First-principles data

Q: What does rev-vdW-DF2 give for MoHO₂Br adsorbed on the Mo (110) facet (remark: some starts fell apart, so it may be short-lived)?
A: The shortest Mo_ads–Mo_surf distance is 2.41 angstrom, the d_min(Br–Mo), adsorbate Br to surface Mo is 2.78 angstrom, the d_min(H–Mo), adsorbate H to surface Mo is 1.92 angstrom, the d_min(O–Mo), adsorbate O to surface Mo is 2.05 angstrom, the Mo–Br bond length in the adsorbate is 2.85 angstrom and the Mo–H bond length in the adsorbate is 1.87 angstrom.